First-principles data

compound & system & theory & remark & result \\
\hline
CH$_3$N(CH)CH$_3$ adsorbed on the Al-terminated Al$_3$Ti(110) surface & - & r²SCAN+rVV10//rev-vdW-DF2 & the same calculation in rev-vdW-DF2 missed its lab check & formation energy (gas-phase references: CH$_4$, NH$_3$, H$_2$) 3.18 eV \\
CH substituting for S in freestanding monolayer 2H-WS$_2$ & - & r²SCAN+rVV10 + SOC & a carrier spreads over the cell; such values missed their lab check & acceptor level (0/−) above E$_v$ 0.44 eV; acceptor level (0/−) below E$_c$ 1.27 eV; (0/-1) transition level referenced to vacuum -5.28 eV \\
the gas-phase dissociation HfH(iPr)3 → HfH(iPr)2 + iPr & - & PBE0-D3(BJ)//ωB97X-D3(BJ) & not checked against measurements & D_0 3.08 eV \\
m-ZrO$_2$ & vacancy–H defect pair (V$_{\mathrm{O}}$–H$_{\mathrm{i}}$), charge -2, spin 1/2, on the O site with 4 Zr at a mean 2.21 Å, about C1 symmetry, nucleus: Zr with 1 H at 1.98 Å and 6 O at 2.12 to 2.31 Å, 3.28 Å from the atom with the most spin & r²SCAN on HSE06 geometries & hardly checked against measurements for such a metal; much of the isotropic part may be the PAW potential's error; the isotropic part is numerically unsure by about 3 MHz; the orbital term is left out, and may be large; the isotropic part lacks core polarization; in a test radical the isotropic part was over 25% off the all-electron value & isotropic ⁹¹Zr HFCC 6.76 MHz \\
surface dissociation step SiCl$_3$F* + * → SiCl$_3$* + F* on Co/Si-terminated CoSi(100) & - & RPBE//rev-vdW-DF2 & DFT didn't follow the whole path; the reactant is unbound in this method, so this means little & E$_{TS}$ − E$_{IS}$, with the adsorbed reactant as initial state 0.48 eV \\
reaction MoCp(CO)2(NO)* → MoCp(CO)(NO)* + CO* on Mo(110) & - & rev-vdW-DF2 & it probably has a faster way to split & Mo-C bond length in the transition state (breaking bond) 2.58 angstrom; magnitude of the imaginary frequency at the transition state in the rigid-slab approximation 97 cm-1; net atomic Bader charges summed over the adsorbate in the transition state -2.88 e; zero-point energy contribution to the forward activation barrier -0.04 eV \\
Ta at the Σ3 (112)[1-10] symmetric tilt grain boundary in fcc Cu & one solute atom per 0.63 nm² & GGA-PBEsol & only its sign in r2SCAN was checked against measurements & Rice-Wang strengthening energy per solute atom (positive = strengthening, negative = embrittling), solute in its most stable site on either fracture surface 0.17 eV \\
gas-phase reaction cyclo[C(CH2CH3)(SiI3)CHCHCHCH] → cyclo[C(CH2CH3)(SiI2)CHCHCHCH] + I & - & ωB97M-V//PBE0-D3(BJ) & not checked against measurements & enthalpy change for the reaction at 298 K 285.0 kJ mol⁻¹ \\
Al(C2H5)2(EtCp) adsorbed on Al/Ni-terminated NiAl(110) & - & RPBE//rev-vdW-DF2 & the same calculation in rev-vdW-DF2 missed its lab check; a bond is so stretched that an adsorbate may be little more than its pieces; some starts fell apart, so it may be short-lived & E$_{ads}$ (negative if bound) 0.59 eV; formation energy referenced to solid Al and gas-phase CH$_4$ and H$_2$ 11.83 eV \\
InGaZnO$_4$ with an amorphous structure & O atom (bonded to 2 In and 1 Ga; 2.72 Å from the defect) at interstitial H (charge -1; as a hydroxyl; nearest metals Ga at 2.5 Å, Ga at 2.5 Å, Ga at 2.8 Å, Ga at 2.9 Å and In at 3.0 Å) & HSE06 on r²SCAN geometries & such values missed their lab check; a learned potential made the glass; metals trap two of the electrons, and in HSE06 such forms are almost never as stable as charge +1; includes a lasting rearrangement of the glass & ¹⁷O C_Q 6.00 MHz \\
polar orthorhombic (Pca21) Hf$_{0.25}$Zr$_{0.75}$O$_2$ & stress-free, one SQS (Zr$_{24}$Hf$_8$O$_{64}$), homogeneous switching, polar layers become spacers and spacers become polar & r²SCAN+rVV10 & this method missed its lab check; another path to the same state is lower; real films switch at far lower fields & intrinsic coercive field for forward switching, from the steepest slope of the energy path 17.1 MV/cm; theoretical intrinsic coercivity from the steepest slope of the polarization-reversal path, backward 17.1 MV/cm \\
*CCHO → *CCO + *H over Ir(211) & - & rev-vdW-DF2 & - & C-H bond length in the transition state (breaking bond) 1.58 angstrom; magnitude of the imaginary frequency at the transition state in the rigid-slab approximation 602 cm-1; net atomic Bader charges summed over the adsorbate in the transition state -0.42 e; zero-point energy contribution to the forward activation barrier -0.16 eV \\
TiO$_2$ (rutile) & (110) film strained 25% of the way to the lattice of WO2, space group Imma, the ideal rutile cell's axes a ≤ b, single domain at 0 K and fixed strain & DFT-LDA & the same calculation in r2SCAN+rVV10 missed its lab check; undoped rutile TiO2 comes out much too soft & minimum eigenvalue of the total (electronic + ionic) dielectric tensor 116; intermediate principal static dielectric constant 164; maximum static dielectric eigenvalue ε$_{max}$ 250 \\
H interstitial in amorphous In-Zn-O (In:Zn = 5:1) & in charge state -1, bonded as H–O(In)3 with O–In distances 2.28, 2.29, 2.45 Å, next O 1.64 Å from H & r²SCAN & a learned potential made the glass; this method's wavenumbers just missed their lab check & harmonic vibrational frequency of the O-H stretch 3092 cm-1; O–H bond distance 0.996 angstrom; Bader atomic charge of H 0.61 e \\
gaseous MoCl(PMe3)2 & name: chlorobis(trimethylphosphine)molybdenum & B2GP-PLYP-D3(BJ)//ωB97X-D3(BJ) & - & electronic energy of the sextet state with respect to the quartet state 0.38 eV; electronic energy of the S = 1/2 state relative to the S = 3/2 state 0.52 eV \\
cleavage by aqueous H$_3$PO$_4$ of the Si–O bond in the PSG cluster model Si(OH)$_3$-OPO(OH)$_2$ & 1 M etchant, 3 more waters treated explicitly, associative channel & LC-ωPBE-D3(BJ)/SMD//B3LYP-D4 & this method missed its lab check & maximum Gibbs energy rise from the reactants or any minimum to a later transition state at 25 °C 28.8 kJ mol⁻¹; log10 k (Eyring, per bond, k in s⁻¹, 25 °C, 1 M etchant) 7.8 \\